Simulation summary

Within HSE06 on r2SCAN geometries, a Ga atom (bonded to 5 O; 2.98 Å from the defect) at interstitial H (charge -1; as H on metal; nearest metals Ga at 1.6 Å, Zn at 1.8 Å, Ga at 2.8 Å, Ga at 2.9 Å and Ga at 3.0 Å) in amorphous phase of In-Ga-Zn-O with 1:4:1 cation stoichiometry (remark: such values missed their lab check; a learned potential made the glass; usually not the lowest form at this charge) is found to have a ⁷¹Ga quadrupole coupling constant (C_Q) of -9.1 MHz.
Cl on C's site next to N on C's site in 4H-SiC [P63mc] (4H polytype, charge -1, spin 1/2, on the hexagonal site of C and the hexagonal site of C, about C1 symmetry, nucleus: Si with 3 C at 1.83 to 1.84 Å and 1 Cl at 2.43 Å, with the most spin) was studied in PBEsol on HSE06 geometries (remark: the isotropic part lacks core polarization), where its ²⁹Si Fermi contact term equals -86.6 MHz and its A$_{dip}$(²⁹Si) (A∥ = A$_{iso}$ + 2A_dip) equals -33.8 MHz.
Within DFT (r2SCAN), a lithium-on-aluminum substitution in ordered Ga$_{0.25}$Al$_{0.75}$P [P$\bar{4}$3m] (chemically ordered alloy) (remark: this charge state isn't settled) is found to have a net atomic charge of Li from Bader analysis, defect charge state 0 of 0.86 e.
A sulfur-on-nitrogen substitution neighboring a gallium vacancy in gallium(III) nitride (charge -1, spin 1/2, about C1 symmetry, nucleus: Ga with 4 N at 1.92 to 1.95 Å, 1.94 Å from the atom with the most spin) was studied in r2SCAN on HSE06 geometries (remark: the isotropic part lacks core polarization; in a test radical the isotropic part was over 25% off the all-electron value), where its isotropic hyperfine parameter a(⁶⁹Ga) equals -101 MHz and its Ga-69 dipolar hyperfine constant A$_{dip}$ (A∥ = A$_{iso}$ + 2A_dip) equals 3.31 MHz.
Within r2SCAN ΔSCF on r2SCAN+rVV10 geometries, an F atom (bonded to Ta, and to Hf of the surface; F-Ta 2.05 Å, F-surface Hf 2.13 Å) of intact adsorbed TaF5 on monoclinic HfO$_2$($\bar{1}$11) hydroxylated to 2.3 bridged and 2.3 terminal OH groups/nm² (adsorption density 0.76 nm⁻²) (remark: not checked against measurements; partly dissociated, with a bond stretched by over 18%; a bond of the surface opens) is found to have a ΔBE F 1s vs. gaseous TaF$_5$ reference averaged over 5 F atoms bonded to Ta of -2.30 eV, an initial-state F 1s core-level shift vs. F bonded to Ta in gas-phase TaF$_5$, averaged over 5 such atoms of -0.85 eV and a screening-induced part of the F 1s core-level shift relative to the average of 5 F atoms bonded to Ta in free TaF$_5$ molecules of -1.45 eV.
Within PBE0-D3(BJ) on r2SCAN+rVV10 geometries, the reaction Si-N + HBr → Si-Br + H-N of one molecule with one Si-N bond in amorphous Hf2Si2O5N2 (at one 1.75 Å bond picked for a low transition state and as typical, with the attacked Si bonded to 2 O and 2 N, and the leaving N to 3 Si at angles of 110° and 120° to the bond) (remark: not checked against measurements; a learned potential made the glass; other bonds change too; the search is unsure in glasses with a metal) is found to have an E(pre-reaction complex) − E(empty glass) − E(free molecule) of 1.28 eV.
Within rev-vdW-DF2, an adatom of Ta on free-standing monolayer 2H-WS2 is found to have a q at E$_F$ = E$_{VBM}$ + E$_g$/2 of 0.00 e.
Within r2SCAN+rVV10, a trivalent silicon defect (neighbors: 2 Ge + 1 O) near the interface of Si-lattice-matched strained Si$_{0.75}$Ge$_{0.25}$(001) with a HfO$_2$-on-SiO$_2$ dielectric (0.4 Å into the Si0.75Ge0.25 from interface 4, the lower (001) face of Si0.75Ge0.25 against SiO2, total charge 0, reaction: Si• + HF → Si-F + H) (remark: one path at one site in one model; the released atom ends up bonded, not free; an end point may not be fully relaxed; the path dips below its start; not checked against measurements) is found to have a reaction energy, ΔE of -1.14 eV.
A tungsten-on-zirconium substitution in m-zirconium oxide was studied in DFT (r2SCAN) (remark: the spin is unsure; this charge state isn't settled), where its μ_W in the PAW sphere at defect charge state q = +1 equals 0.83 μB and its μ_W in the PAW sphere at defect charge state q = -3 equals 0.74 μB.
CH$_3$C(C)CH$_2$* on Al-terminated D0₂₃ (tI16) ZrAl$_3$(110) was studied in optB88-vdW//rev-vdW-DF2 (remark: the same calculation in rev-vdW-DF2 missed its lab check), where its formation energy w.r.t. CH$_4$(g) + H$_2$(g) equals 3.67 eV.
One impact of a neutral 25 eV Ne atom on bare Mo(110) surface (normal incidence, aimed 0.1 Å from the topmost Mo atom, impact parameters 0.10 Å to top-layer Mo and 1.47 Å to Mo lying 2.1 Å below the top, slab temperature 0 K, depth measured from the topmost host atom (negative above it)) was studied in r2SCAN molecular dynamics (remark: one trajectory, not a mean), where its kinetic energy of the target slab 0.8 fs into the simulation equals 0.00 eV, its kinetic energy of the target slab 5 fs into the simulation equals 0.00 eV, its kinetic energy of the target slab 9.3 fs into the simulation equals 0.00 eV, its kinetic energy of the target slab 13.5 fs into the simulation equals 0.01 eV, its kinetic energy of the target slab 18.4 fs into the simulation equals 2.72 eV and its kinetic energy of the target slab 22.1 fs into the simulation equals 10.64 eV.
Within hybrid DFT (HSE06), an yttrium-on-zirconium substitution neighboring an oxygen vacancy in ordered Hf$_{0.5}$Zr$_{0.5}$O$_2$ [Pc] (O site, 1 Hf + 2 Zr neighbours at a mean 2.11 Å, net moment 0 μB at charge +1 and 1 μB at charge 0) (remark: from an extrapolated curve; such barriers missed their lab check, and real ones can be far lower) is found to have a classical thermal barrier for electron capture from the 1D configuration-coordinate model, starting charge state +1 of 0.07 eV.